DFT-r2SCAN gives Sn$_{2}$Ta$_{7}$NaC$_{6}$ in R3m, No. 160 a net magnetic moment μ of 0.00 Bohr magnetons per atom.